First-principles data

* La2O2Se in P-3m1, La vacancy: r2SCAN with HSE06 band edges spectral width of the emission at room temperature (e⁻ capture, initial q = +1) 0.58 eV
* Ga₂O₉Y₄ in P2₁/c, yttrium-on-gallium antisite (Y(Ga)), 4e (0.09, 0.67, 0.39): r2SCAN with HSE06 band edges PL FWHM (300 K, hole capture, initial charge -2) 0.74 eV
* Hf₃O₈Sn in P2, fluorine on the oxygen site (F(O)), 2e (0.28, 0.21, 0.82): r2SCAN with HSE06 band edges PL FWHM (300 K, hole capture, initial charge -1) 0.72 eV
* Ca₂O₈Zr₃ in C2/m, aluminum on the zirconium site (Al(Zr)), Wyckoff position 2a (0, 0, 0): r2SCAN with HSE06 band edges (remark: further charges may be stable) spectral width of the emission at room temperature (e⁻ capture, initial q = 0) 0.76 eV